Calculated properties

Cs2NaGdAt6 [Fm-3m, No. 225] / r2SCAN+rVV10 / E_hull 24 meV atom⁻¹ / crystal density 5.84 g/cm^3 / spin-orbit-corrected formation energy per atom -1.295 eV/atom
Th2Zn17-type Sm2Fe15Al2 / r²SCAN / dNN(Fe–Fe) 2.47 Å / dNN(Al–Al) 2.59 Å / minimum samarium–aluminum bond distance d_min 3.07 Å
Ta7Ru6B8 [P6/m, No. 175] / r²SCAN / V/N 11.6 A^3/atom
C8H8BF2LiN2O4 [P2_1/m, No. 11] / r2SCAN+rVV10 / pressure coefficient of the band gap dE_g/dP -30.8 meV/GPa / calculated V(dE_g/dV) 0.49 eV / calculated rate of change of the minimum vertical gap with the natural logarithm of volume 0.64 eV / bulk modulus under hydrostatic loading 16.1 GPa
PdBi3 [Im-3, No. 204] / r2SCAN+rVV10 / average QTAIM charge of Pd -0.53 e / average QTAIM charge of Bi 0.18 e
Mg2Pt3Al5 [Cmc2_1, No. 36] / r²SCAN / 5d-projected local density of states at the Fermi level per eV per platinum atom 0.16 / 3p-projected local density of states at the Fermi level per eV per aluminum atom 0.36
Hf6Ru5Ir [Immm, No. 71], 193Ir Mössbauer effect / r²SCAN / Ir isomer shift relative to Ir metal 1.21 mm/s
La2BiRhO6 [P21/c] / HSE06 / calculated min. direct gap 2.74 eV / calculated electronic band gap Eg with SOC included 2.31 eV / calculated direct gap Eg,dir with spin-orbit coupling included 2.57 eV
Sr4ZnN [C2/m] / r2SCAN+rVV10 / minimum strontium–nitrogen bond distance d_min 2.46 Å / dNN(Zn–Zn) 2.99 Å
Ba2MgAl3Sn4 [P-4m2, No. 115] / r²SCAN / V/N 28.0 A^3/atom
ZrNi2P2 [P-3m1, No. 164] / r²SCAN / interband part of Im ε(ω) at a photon energy of 0.5 eV 50 / interband part of Im ε(ω) at a photon energy of 0.75 eV 25 / interband part of Im ε(ω) at a photon energy of 1 eV 17 / interband part of Im ε(ω) at a photon energy of 1.25 eV 15 / interband part of Im ε(ω) at a photon energy of 1.5 eV 16 / interband part of Im ε(ω) at a photon energy of 2 eV 14
Sr3ScHf2O9 [P-3m1] / HSE06 / calculated VBM–CBM gap 0.00 eV
V6PdGa [Pm-3, No. 200] / r²SCAN / interband part of Im ε(ω) at a photon energy of 0.5 eV 96 / interband part of Im ε(ω) at a photon energy of 0.75 eV 62 / interband part of Im ε(ω) at a photon energy of 1 eV 56 / interband part of Im ε(ω) at a photon energy of 1.25 eV 51 / interband part of Im ε(ω) at a photon energy of 1.5 eV 45 / interband part of Im ε(ω) at a photon energy of 2 eV 31
SrPt2Zn [R-3m, No. 166] / r²SCAN / width of the hyperbolic region 0.00 eV / average interband ε₂ between 800 and 2500 nm 37
Ba3BPS7 [Pnma] / r2SCAN + spin-orbit coupling / valence-band spin splitting Δv 0.00 meV / k-linear spin-splitting coefficient of the valence band 0.00 eV Å / spin splitting ΔCB 0.00 meV / conduction-band spin-splitting coefficient α 0.00 eV Å
alpha-BaV2(P2O7)2 / r2SCAN+U / net magnetic moment μ 0.10 Bohr magnetons per atom